a collision-limit estimate on CCSD(T)//PBE0-D3(BJ) run on the gas-phase reaction PCl2(OSiMe3) → PCl2 + OSiMe3 (remark: not checked against measurements) finished: log10 of the upper-bound first-order rate constant (s⁻¹) in the high-pressure limit at 200 °C = -28.0, log10 of the upper-bound first-order rate constant (s⁻¹) in the high-pressure limit at 300 °C = -19.6, log10 of the upper-bound first-order rate constant (s⁻¹) in the high-pressure limit at 400 °C = -13.8